DFT results

PBEsol ΔSCF on HSE06 geometries run on orthorhombic Hf₀.₅Zr₀.₅O₂(100)/amorphous SiO₂ stack, Zr atom (bonded to 6 O at 2.04 to 2.28 Å; 3.8 Å from the defect's centre; 1.4 Å into the orthorhombic Hf0.5Zr0.5O2 from the interface) at an O vacancy with added H (charge +3; 1.4 Å into the amorphous SiO2 from the interface) in a stack (remark: atoms' shifts narrowly missed their lab check; one small model of the interface; the alloy is an ordered stand-in; includes a wider rearrangement of the stack; atoms move off their sites; the passivant doesn't stay bonded at the defect) finished: Zr 3d core-level binding-energy shift relative to the mean line inside the defect-free orthorhombic Hf₀.₅Zr₀.₅O₂ = 0.82 eV, initial-state ΔE_B of Zr 3d relative to the mean line in orthorhombic Hf₀.₅Zr₀.₅O₂ without the defect = 0.72 eV, final-state binding-energy shift ΔE_final of Zr 3d w.r.t. the interior average of defect-free o-phase Hf₀.₅Zr₀.₅O₂ = 0.10 eV